Computed values

AuO2F6 in P-1, triclinic, at p = 2 GPa by r²SCAN+D3(BJ) => lowest optical phonon at the zone centre (negative if imaginary) 109.7 cm⁻¹
ordered Ba0.125Sr0.875Ge2 in Pm, monoclinic by DFT-HSE06 => calculated smallest direct gap 0.944 eV
ordered Ba2Si0.5Ge0.5Te4 in Pm, monoclinic by rSCAN (remark: doubtful: it includes the strain energy of another functional's geometry) => energy of mixing from Ba2SiTe4 and Ba2GeTe4 in the P21/m structure 0.493 meV/atom
ordered PbSnSe0.5Te1.5 in R3m, rhombohedral, (0001)-plane biaxial strain: +1%, cell clamped out of plane by DFT-HSE06 (remark: without LO-TO splitting) => highest zone-center phonon frequency 139 cm-1